{"compound": "V2MoTiN4", "space_group": "P-6m2", "method": "hybrid DFT (HSE06)", "incompressibility [GPa]": 352}
{"compound": "CoRu2Ag", "space_group": "P4/mmm", "method": "DFT (LDA)", "DOS within ~0.2 eV of EF [states/eV per atom]": 1.328, "average band velocity magnitude at EF [10⁵ m/s]": 3.056, "DOS spin polarization near EF [%]": -16.26, "maximum site-projected spin moment [μB]": 0.627}
{"compound": "C5H9NO6S", "space_group": "P-1", "system": "-1.5% uniaxial strain along [001]", "method": "HSE06+D3", "remark": "doubtful", "electron band mass [m₀]": 3.94}
{"compound": "W7Co6", "space_group": "R-3m", "system": "(10-10)-plane biaxial strain: +2.4%", "method": "DFT (r2SCAN)", "DOS within ~0.4 eV of EF [states/eV per atom]": 0.851, "E_strain [meV atom⁻¹]": 22.82, "average in-plane stress (tensile positive) [GPa]": 11.82}
{"compound": "Ga7N3As3Sb", "space_group": "Imm2", "method": "hybrid DFT (HSE06)", "calculated band gap Eg [eV]": 0.0}
{"compound": "monoclinic Ag2CO3", "system": "[100] axis strained uniaxially by +0.75%", "method": "DD-r²SCANH", "calculated minimum direct energy gap [eV]": 3.313}
{"compound": "Rh5Mn", "space_group": "P4/mmm", "method": "SevenNet-0 (machine-learned potential)", "remark": "doubtful: it relaxed to a cell whose proportions differ from the given one's by over 8%", "incompressibility [GPa]": 202}
{"compound": "MgSn2O3", "space_group": "C2/m", "system": "-1% biaxial strain in the (001) plane", "method": "rev-vdW-DF2", "remark": "doubtful", "electron band mass [m₀]": 0.43}
{"compound": "RbSmO2", "space_group": "R-3m", "system": "+1.5% uniaxial strain along [0001], other dimensions held", "method": "DFT (r2SCAN)", "magnetization M [μ_B/atom]": 1.2}
{"compound": "Mg2CdI6", "space_group": "C2/m", "system": "external pressure of 4 GPa", "method": "HSE06+D3", "electron band mass [m₀]": 0.48}
{"compound": "HgZnSe2", "space_group": "Cm", "system": "Cm-type order, 54% pairs of dissimilar atoms", "method": "r²SCAN50", "remark": "doubtful: it includes the strain energy of another functional's geometry", "relative energy vs. the Cm ordering with 58% heteroatomic pairs [meV atom⁻¹]": 8.705}
{"compound": "Cs3NaNb4O12", "space_group": "Im-3m", "method": "AK13", "⟨ε∞⟩": 6.530, "directionally averaged long-wavelength refractive index": 2.555, "refractive index difference ne − no": 0.000}
{"compound": "HfFe2Al", "space_group": "Fm-3m", "method": "PBEsol+DMFT", "maximum dynamically screened moment of a d shell in the paramagnetic state [μB]": 0.451, "largest unscreened (instantaneous) d-shell local moment [μB]": 1.714, "ratio of the quasiparticle effective mass to the band mass": 1.535}
{"compound": "CsY2Br7", "space_group": "Cmmm", "method": "DFT (LDA)", "ΔHf [eV/atom]": -2.2}
{"compound": "Ge3Se2S", "space_group": "Amm2", "system": "(001)-plane biaxial strain: +1.6%", "method": "rev-vdW-DF2", "average volume per atom [Å³ per atom]": 24}
{"compound": "U2W", "space_group": "I4/mmm", "method": "DFT (PBEsol)", "remark": "without LO-TO splitting", "highest phonon wavenumber at q = 0 (without LO–TO splitting) [cm⁻¹]": 157}